{"compound": "ZrSb", "space_group": "#63", "system": "V_{Sb}⁰ center (9-fold site), 36-atom cell, Sb-rich", "method": "HSE", "remark": "doubtful: it includes the strain energy of another functional's geometry", "E_form [eV]": 3.2}